Calculated properties

Ni7Si (111) in Fm-3m
functional: r²SCAN
r2SCAN molecular adsorption energy of H2O: -0.40 eV

Ta2AlC MAX phase (0001) in P6_3/mmc
functional: r²SCAN
r2SCAN molecular adsorption energy of H2O: -0.86 eV

Ni5Si2 (110) in Cccm
functional: r²SCAN
r2SCAN molecular adsorption energy of H2O: -0.68 eV

CrB-type manganese monoboride (111)
functional: r²SCAN
r2SCAN molecular adsorption energy of H2O: -0.64 eV

Mn5Fe (010) in Cmmm
functional: r²SCAN
r2SCAN molecular adsorption energy of H2O: -0.42 eV

ScHf2Sb (010) in Cmcm
functional: r²SCAN
r2SCAN molecular adsorption energy of H2O: -0.91 eV

Ti3RhN (130) in Cmcm
functional: r²SCAN
r2SCAN molecular adsorption energy of H2O: -0.95 eV

NbRh (101) in P4/mmm
functional: r²SCAN
r2SCAN molecular adsorption energy of H2O: -1.02 eV

Zr2InN (0001) in P6_3/mmc
functional: r²SCAN
r2SCAN molecular adsorption energy of H2O: -0.80 eV

Zr4BN2 in Cmcm, (023) surface
functional: r²SCAN
r2SCAN molecular adsorption energy of H2O: -1.31 eV

Sc6CoRu5 (011) in Immm
functional: r²SCAN
r2SCAN molecular adsorption energy of H2O: -1.02 eV

Ni3PdGe4 in P21/m, (012) surface
functional: r²SCAN
r2SCAN molecular adsorption energy of H2O: -0.28 eV

Ta3In (001) in P4/mmm
functional: r²SCAN
r2SCAN molecular adsorption energy of H2O: -0.79 eV

Hf2CN (10-14) in R-3m
functional: r²SCAN
r2SCAN molecular adsorption energy of H2O: -0.77 eV

Fe3Ni6Ga (113) in P2_1/m
functional: r²SCAN
r2SCAN molecular adsorption energy of H2O: -0.51 eV

Mg2Ag5Sn (112) in P4/mmm
functional: r²SCAN
r2SCAN molecular adsorption energy of H2O: -0.68 eV

MoIr2 (010) in Pnma
functional: r²SCAN
r2SCAN molecular adsorption energy of H2O: -0.91 eV

Nb2S (001) in C2/m
functional: r²SCAN
r2SCAN molecular adsorption energy of H2O: -0.70 eV

alpha-scandium (10-10)
functional: r²SCAN
r2SCAN molecular adsorption energy of H2O: -1.09 eV

MgZr6N in P-1, (010) surface
functional: r²SCAN
r2SCAN molecular adsorption energy of H2O: -1.03 eV

Mn3Ga4 in C2/m, (11-2) surface
functional: r²SCAN
r2SCAN molecular adsorption energy of H2O: -0.64 eV

α-elemental tantalum (110)
functional: r²SCAN
r2SCAN molecular adsorption energy of H2O: -0.68 eV

ordered Hf0.5Ti0.5B2 (10-12) in P6/mmm
functional: r²SCAN
r2SCAN molecular adsorption energy of H2O: -0.88 eV

BaAuAl2Ge (001) in I4mm
functional: r²SCAN
r2SCAN molecular adsorption energy of H2O: -0.83 eV